compound & space group & system & functional & remark & formation energy (E$_F$ = E$_g$/2) [eV] \\
\hline
BiSnBS$_4$ & #4 & antisite Sn on the Bi sublattice, under the most favorable growth conditions for the defect & r2SCAN+rVV10 with HSE06 band edges & further charges may be stable & 0.09 \\
CuInSiS$_4$ & #82 & antisite In on the Si sublattice, under the most favorable growth conditions for the defect & r2SCAN with HSE06 band edges & further charges may be stable & 0.60 \\
InVO$_4$-V & - & In vacancy, under the most favorable growth conditions for the defect & r2SCAN with HSE06 band edges & - & 4.00 \\
Ba2CaTeO6 & Fm-3m & La on Ca's site, in the growth that favours it most & r2SCAN with HSE06 band edges & - & -0.09 \\
ErCuS$_2$ & #62 & F-on-S substitution, 4c site (0.3, 0.25, 0.26), most favorable growth conditions for this defect & r2SCAN with HSE06 band edges & - & 1.57 \\
InGaS3 & Cmc21 & Mg on In's site, in the growth that favours it most & r2SCAN+rVV10 with HSE06 band edges & further charges may be stable & 0.37 \\
K3MnCrO8 & R3m & interstitial O, in equilibrium with the phases into which the crystal would decompose & r2SCAN with HSE06 band edges & - & 1.06 \\
ZnAlSbTe & #160 & Si-on-Al substitution, under the most favorable growth conditions for the defect & r2SCAN+rVV10 with HSE06 band edges & - & 1.06 \\